| Crystal | Symmetry | Theory | Result |
|---|---|---|---|
| TiSc$_{2}$Cs$_{2}$Se$_{6}$ | C2/m | r²SCAN+rVV10 | field gradient Vzz (Cs) -14.4 ×10²¹ V/m²; field gradient's asymmetry (Cs) 0.07; quadrupole coupling size (Cs) 1.19 MHz; highest NQR line (Cs) 0.255 MHz; field gradient Vzz (Sc) -0.184 ×10²¹ V/m²; field gradient's asymmetry (Sc) 0.50 |
| Pd$_{2}$HfSi$_{2}$ | I4/mmm | r2SCAN meta-GGA | field gradient Vzz (Hf) 1.78 ×10²¹ V/m²; field gradient's asymmetry (Hf) 0.00; quadrupole coupling size (Hf) 145 MHz; highest NQR line (Hf) 31.0 MHz; field gradient Vzz (Pd) 2.13 ×10²¹ V/m²; field gradient's asymmetry (Pd) 0.00 |
| Zn$_{11}$YSi | C2/m | r2SCAN meta-GGA | field gradient Vzz (Y) 2.53 ×10²¹ V/m²; field gradient's asymmetry (Y) 0.33; field gradient Vzz (Si) -1.09 ×10²¹ V/m²; field gradient's asymmetry (Si) 0.72 |
| CsKMoF6 | P-31c | r²SCAN+U | field gradient Vzz (F) 7.53 ×10²¹ V/m²; field gradient's asymmetry (F) 0.45 |
| Pt$_{2}$YLiGe$_{2}$ | P$\bar{3}$m1 | r2SCAN meta-GGA | field gradient Vzz (Li) 0.03 ×10²¹ V/m²; field gradient Vzz (Y) -2.37 ×10²¹ V/m²; field gradient's asymmetry (Y) 0.00; field gradient Vzz (Ge) 10.8 ×10²¹ V/m²; field gradient's asymmetry (Ge) 0.00; quadrupole coupling size (Ge) 51.1 MHz |
| AgNbWO6 | P-31c | r2SCAN meta-GGA | field gradient Vzz (W) 0.78 ×10²¹ V/m²; field gradient's asymmetry (W) 0.00; field gradient Vzz (O) 2.15 ×10²¹ V/m²; field gradient's asymmetry (O) 0.27; quadrupole coupling size (O) 1.33 MHz; highest NQR line (O) 0.394 MHz |
| NiIr | P4/mmm | r2SCAN meta-GGA | field gradient Vzz (Ni) 0.68 ×10²¹ V/m²; field gradient's asymmetry (Ni) 0.00; quadrupole coupling size (Ni) 2.67 MHz; highest NQR line (Ni) 1.34 MHz |
| Sn$_{2}$PuRbBr$_{8}$ | P$\bar{1}$ | r²SCAN+U | field gradient Vzz (Rb) -3.08 ×10²¹ V/m²; field gradient's asymmetry (Rb) 0.15; quadrupole coupling size (Rb) 9.94 MHz; highest NQR line (Rb) 4.99 MHz; field gradient Vzz (Sn) -12.8 ×10²¹ V/m²; field gradient's asymmetry (Sn) 0.20 |
| CuRb$_{5}$O$_{2}$Te | P4/mmm | r²SCAN+rVV10 | field gradient Vzz (Cu) -10.0 ×10²¹ V/m²; field gradient's asymmetry (Cu) 0.00; quadrupole coupling size (Cu) 53.4 MHz; highest NQR line (Cu) 26.7 MHz; field gradient Vzz (O) 5.59 ×10²¹ V/m²; field gradient's asymmetry (O) 0.00 |
| CuSb$_{2}$S$_{4}$ | Fd$\bar{3}$m | r2SCAN meta-GGA | field gradient Vzz (Cu) 0.00 ×10²¹ V/m²; field gradient Vzz (Sb) -2.69 ×10²¹ V/m²; field gradient's asymmetry (Sb) 0.00; quadrupole coupling size (Sb) 35.3 MHz; highest NQR line (Sb) 10.6 MHz; field gradient Vzz (S) 4.73 ×10²¹ V/m² |
| Ni$_{2}$MgLa$_{2}$ | Cmmm | r2SCAN meta-GGA | field gradient Vzz (La) 1.65 ×10²¹ V/m²; field gradient's asymmetry (La) 0.87; quadrupole coupling size (La) 8.23 MHz; highest NQR line (La) 1.62 MHz; field gradient Vzz (Mg) -0.95 ×10²¹ V/m²; field gradient's asymmetry (Mg) 0.34 |
| ZnTiZr$_{2}$C | P4/mmm | r2SCAN meta-GGA | field gradient Vzz (C) -0.39 ×10²¹ V/m²; field gradient's asymmetry (C) 0.00 |
| FeSr$_{2}$GeN | P2$_{1}$/m | r2SCAN meta-GGA | field gradient Vzz (N) -0.68 ×10²¹ V/m²; field gradient's asymmetry (N) 0.80; quadrupole coupling size (N) 0.335 MHz; highest NQR line (N) 0.318 MHz |
| Ca2PoI2 | P-3m1 | r²SCAN+rVV10 | field gradient Vzz (I) -3.05 ×10²¹ V/m²; field gradient's asymmetry (I) 0.00; quadrupole coupling size (I) 50.8 MHz; highest NQR line (I) 15.2 MHz |
| Ag$_{2}$OF$_{2}$ | C2/m | r2SCAN meta-GGA | field gradient Vzz (O) 17.7 ×10²¹ V/m²; field gradient's asymmetry (O) 0.26; quadrupole coupling size (O) 10.9 MHz; highest NQR line (O) 3.24 MHz |
| UYK$_{2}$S$_{4}$ | P2/m | r²SCAN+rVV10 | field gradient Vzz (Y) 1.81 ×10²¹ V/m²; field gradient's asymmetry (Y) 0.07 |
| Rb$_{3}$As$_{2}$Br$_{6}$Cl$_{3}$ | P$\bar{3}$m1 | r²SCAN+rVV10 | field gradient Vzz (As) -3.14 ×10²¹ V/m²; field gradient's asymmetry (As) 0.00; quadrupole coupling size (As) 23.6 MHz; highest NQR line (As) 11.8 MHz; field gradient Vzz (Br) 40.5 ×10²¹ V/m²; field gradient's asymmetry (Br) 0.01 |
| RhNiB | C2/m | r2SCAN meta-GGA | field gradient Vzz (B) -0.35 ×10²¹ V/m²; field gradient's asymmetry (B) 0.16; quadrupole coupling size (B) 0.345 MHz; highest NQR line (B) 0.173 MHz |
| Pd$_{9}$NiV$_{2}$ | P4/mmm | r2SCAN meta-GGA | field gradient Vzz (V) -0.85 ×10²¹ V/m²; field gradient's asymmetry (V) 0.00; quadrupole coupling size (V) 1.07 MHz; highest NQR line (V) 0.229 MHz; field gradient Vzz (Ni) -4.00 ×10²¹ V/m²; field gradient's asymmetry (Ni) 0.00 |
| Ca2Ag5Zn4 | Fmmm | r2SCAN meta-GGA | field gradient Vzz (Ca) 1.94 ×10²¹ V/m²; field gradient's asymmetry (Ca) 0.17; quadrupole coupling size (Ca) 1.91 MHz; highest NQR line (Ca) 0.408 MHz; field gradient Vzz (Zn) -4.22 ×10²¹ V/m²; field gradient's asymmetry (Zn) 0.27 |
| Ca$_{3}$Pd$_{9}$B$_{2}$Bi | P$\bar{3}$m1 | r2SCAN meta-GGA | field gradient Vzz (B) -0.06 ×10²¹ V/m²; field gradient's asymmetry (B) 0.00; quadrupole coupling size (B) 0.061 MHz; highest NQR line (B) 0.031 MHz; field gradient Vzz (Bi) -11.7 ×10²¹ V/m²; field gradient's asymmetry (Bi) 0.00 |
| WSc$_{2}$B$_{6}$ | P6/mmm | r2SCAN meta-GGA | field gradient Vzz (B) -0.50 ×10²¹ V/m²; field gradient's asymmetry (B) 0.58; quadrupole coupling size (B) 0.489 MHz; highest NQR line (B) 0.258 MHz |
| YScMo2 | P4mm | r2SCAN meta-GGA | field gradient Vzz (Y) -5.04 ×10²¹ V/m²; field gradient's asymmetry (Y) 0.00; field gradient Vzz (Sc) 0.48 ×10²¹ V/m²; field gradient's asymmetry (Sc) 0.00; quadrupole coupling size (Sc) 2.53 MHz; highest NQR line (Sc) 0.542 MHz |
| SrZnHf2N4 | Cmcm | r2SCAN meta-GGA | field gradient Vzz (Sr) -3.88 ×10²¹ V/m²; field gradient's asymmetry (Sr) 0.58; quadrupole coupling size (Sr) 28.6 MHz; highest NQR line (Sr) 4.63 MHz; field gradient Vzz (Zn) -3.05 ×10²¹ V/m²; field gradient's asymmetry (Zn) 0.65 |
| PtSbSe$_{4}$ | C2/m | r²SCAN+rVV10 | field gradient Vzz (Sb) 5.52 ×10²¹ V/m²; field gradient's asymmetry (Sb) 0.41; quadrupole coupling size (Sb) 72.5 MHz; highest NQR line (Sb) 21.1 MHz |
| MgO$_{2}$F$_{2}$ | C2/m | r²SCAN+rVV10 | field gradient Vzz (Mg) 1.43 ×10²¹ V/m²; field gradient's asymmetry (Mg) 0.05; quadrupole coupling size (Mg) 6.89 MHz; highest NQR line (Mg) 2.07 MHz; field gradient Vzz (O) 14.3 ×10²¹ V/m²; field gradient's asymmetry (O) 0.03 |
| InScS$_{3}$ | P2$_{1}$/m | r²SCAN+rVV10 | field gradient Vzz (Sc) 0.91 ×10²¹ V/m²; field gradient's asymmetry (Sc) 0.71; quadrupole coupling size (Sc) 4.84 MHz; highest NQR line (Sc) 0.981 MHz; field gradient Vzz (In) 15.3 ×10²¹ V/m²; field gradient's asymmetry (In) 0.55 |
| AgLa | Cmcm | r2SCAN meta-GGA | field gradient Vzz (La) -4.05 ×10²¹ V/m²; field gradient's asymmetry (La) 0.79; quadrupole coupling size (La) 20.2 MHz; highest NQR line (La) 4.03 MHz; field gradient Vzz (Ag) -6.45 ×10²¹ V/m²; field gradient's asymmetry (Ag) 0.92 |
| Cu2CdGeSe4 | Pmn21 | r2SCAN meta-GGA | field gradient Vzz (Ge) 0.58 ×10²¹ V/m²; field gradient's asymmetry (Ge) 0.44; quadrupole coupling size (Ge) 2.74 MHz; highest NQR line (Ge) 0.450 MHz |
| RbAgThS3 | Cmcm | r²SCAN+rVV10 | field gradient Vzz (Rb) 1.57 ×10²¹ V/m²; field gradient's asymmetry (Rb) 0.04; quadrupole coupling size (Rb) 5.06 MHz; highest NQR line (Rb) 2.53 MHz; field gradient Vzz (Ag) -4.08 ×10²¹ V/m²; field gradient's asymmetry (Ag) 0.19 |
| AgRh$_{2}$Mg$_{4}$ | R$\bar{3}$m | r2SCAN meta-GGA | field gradient Vzz (Ag) 1.69 ×10²¹ V/m²; field gradient's asymmetry (Ag) 0.00 |
| Au$_{3}$Ca$_{2}$Ba | Cmmm | r2SCAN meta-GGA | field gradient Vzz (Ba) 8.14 ×10²¹ V/m²; field gradient's asymmetry (Ba) 0.03; quadrupole coupling size (Ba) 46.5 MHz; highest NQR line (Ba) 23.2 MHz; field gradient Vzz (Ca) -0.88 ×10²¹ V/m²; field gradient's asymmetry (Ca) 0.37 |